Formula  Space group  Case  experiment  Method  Computed Eg [eV]
PdSnSe2  R-3m  (11-20) surface, 3.9 Å film  -  rVV10  0.0
ordered NbW0.5Mo0.5  P4/mmm  (1 1 0)-oriented surface, thickness t = 6.8 Å  -  r2SCAN+rVV10  0.0
I7Nb3Te  P3m1  two-dimensional crystal, 1L nanosheet  -  HSE12s  1.3
Al2MnO8W  Cmmm  -  -  r2SCAN+rVV10  1.1
tritin tetroxide (Sn3O4)  Pbam  -  Sn3O4 (phase not stated): optical gap = 2.62 eV (hydrothermally grown microspheres)  r2SCAN  1.3
Ag5IrSc6  Cmmm  (0 1 0)-oriented surface, thickness t = 7.1 Å  -  HSE06  0.0
Ge6SiC  R3m  (11-20) surface, 3.8 Å film  -  HSE06  1.0
AlLa2Pt  R3m  (11-20)-oriented surface, thickness t = 13.6 Å  -  HSE12  0.0
Au2KPSe4  I222  -  -  HSE06  1.8
NbS2  R3m  sheet, 4 layers  bulk NbS2 (phase not stated): band gap = 0 eV (a metal, no gap)  HISS  0.0
AgBr6Cs2Cu  I4/mmm  -  -  PBEsol  0.0
AlGaIn6Sb8  Amm2  -  -  HSE06  0.5
Al3Ti2  Fmmm  -  -  AM05  0.0
Hg6S5Se  Cm  -  -  PBEsol  0.0
InTi5  Amm2  (0 1 0)-oriented surface, thickness t = 8.8 Å  -  HSE06  0.0
Ag3Pd4  I4/mmm  -  -  HSE06  0.0